Simulation summary

Q: What does r2SCAN+U give for Fe3OF7 (Cc, No. 9)?
A: The highest spin moment in any atom-centred sphere is 4.02 μ_B, the splitting between spin-up and spin-down bands averaged over the top 1 eV of filled states is 0.024 eV and the avg. spin splitting (CBM to CBM + 1 eV) is 0.008 eV.